DFT results

DFT (PBEsol) gives Na₂CaSnO₄ in C2/m, no. 12 (-0.8% biaxial strain parallel to (010)) a strain energy per atom of 1.038 meV atom⁻¹ and an average in-plane stress (tensile positive) of -1.455 GPa. PET-OMAD-S+D3(BJ) (machine-learned potential) predicts that BiSbSeTe₂ in R3m, no. 160 (+1.5% biaxial (0001) strain at constant perpendicular cell length) has a strain energy per atom of 3.899 meV atom⁻¹ and an average in-plane stress (tensile positive) of 1.415 GPa. SevenNet-l3i5 (machine-learned potential) gives Al₂PAs in R3m, no. 160 (-3% biaxial strain parallel to (0001)) a strain energy per atom of 21.44 meV atom⁻¹ and an average in-plane stress (tensile positive) of -5.428 GPa. MACE-MPA-0 (machine-learned potential) gives Fe₉PtSn₂ in Cmmm, no. 65 (+3.6% axial strain in the [100] direction) a strain energy per atom of 7.407 meV atom⁻¹ and a tension-positive uniaxial stress of 4.186 GPa.